1. SrMo2O5 (space group Pmmm, No. 47): DFT-r2SCAN max. atomic moment 0.71 μB, μ_0M_s 0.00 T, Fermi-level spin polarization magnitude 0.00 %, energy of the lowest non-ferromagnetic order relative to the ferromagnetic state -43 meV per magnetic atom
2. AuCrF3 (space group Cm, No. 8): r²SCAN+U max. atomic moment 2.53 μB, μ_0M_s 0.00 T, Fermi-level spin polarization magnitude 0.00 %, energy of the lowest non-ferromagnetic order relative to the ferromagnetic state -56 meV per magnetic atom
3. LiBa4OsO4(BO3)2 (space group I-42m): DFT-r2SCAN max. atomic moment 1.32 μB, μ_0M_s 0.00 T, energy of the lowest non-ferromagnetic order relative to the ferromagnetic state -16 meV per magnetic atom
4. NaFeS2 (space group I4/mcm, No. 140): DFT-r2SCAN max. atomic moment 3.42 μB, μ_0M_s 0.00 T, energy of the lowest non-ferromagnetic order relative to the ferromagnetic state -440.5 meV per magnetic atom